Computed values

PBE predicts that TlSn3N [Pm-3m, #221] has a density of states within about 0.2 eV of the Fermi energy of 0.589 states/eV per atom.
BLYP gives ordered GaP0.5Sb0.5 [P3m1, #156] (-2% (0001) biaxial strain) a density of states within about 0.2 eV of the Fermi energy of 0.062 states/eV per atom, a total energy per atom referenced to zero strain of 7.751 meV per atom and an avg. in-plane stress (+ = tension) of -2.362 GPa.
LAK predicts that Mo3CrN4 [P2/m] (+2% biaxial strain in the (001) plane) (remark: doubtful) has a density of states within about 0.2 eV of the Fermi energy of 0.507 states/eV per atom.
PBEsol predicts that CoRhFe2 [Cmmm, #65] (+0.5% (100) biaxial strain) has a density of states within about 0.2 eV of the Fermi energy of 0.933 states/eV per atom, an electron spin polarization in an energy window around EF of -61.98 %, a maximum spin magnetic moment on a single atom of 2.900 Bohr magnetons, a total energy per atom referenced to zero strain of 0.367 meV per atom and an avg. in-plane stress (+ = tension) of 1.228 GPa.
LDA gives a 2D sheet of ZrHfSe2Te2 (in-plane strain: +1.2%, biaxial) (remark: doubtful) a density of states within about 0.2 eV of the Fermi energy of 0.191 states/eV per atom.
LDA predicts that Ge2SbGaTe5 [P3m1, #156] (+0.8% (0001) biaxial strain) has a density of states within about 0.2 eV of the Fermi energy of 0.265 states/eV per atom, a total energy per atom referenced to zero strain of 0.639 meV per atom and an avg. in-plane stress (+ = tension) of 0.567 GPa.
rev-vdW-DF2 gives MoTiTe4 [P-6m2, #187] (-3% (0001) biaxial strain) a density of states within about 0.2 eV of the Fermi energy of 0.394 states/eV per atom and an avg. in-plane stress (+ = tension) of -3.177 GPa.
optB88-vdW gives AuSbH4 [Cmmm, #65] (under 4.5 GPa) (remark: doubtful: the k-mesh, or the interpolation on it, may be too coarse) a density of states within about 0.2 eV of the Fermi energy of 0.187 states/eV per atom.